First-principles data

* grain-boundary diffusion of Ca along the Σ11 (113)[11̄0] symmetric tilt boundary of fcc Rh: r2SCAN meta-GGA (remark: this method missed its lab check) segregation energy from the Rh lattice interior, most stable bulk site as reference (negative = stable segregation) -0.66 eV